Calculated properties

r2SCAN+rVV10//rev-vdW-DF2 predicts that the conversion of adsorbed CCHCHCCCHO and adsorbed oxygen into adsorbed CCHCHCCCO and adsorbed OH on Rh(211) (remark: not checked against measurements; the slab's lower magnetic state isn't used) has a ΔEr (each adsorbed species calculated separately) of -0.21 eV.
RPBE//rev-vdW-DF2 predicts that the reaction PH* → H* + P* on Ni/Si-terminated NiSi(010) (axes b < a < c) (remark: not checked against measurements) has a ΔEr (each adsorbed species calculated separately) of -0.41 eV.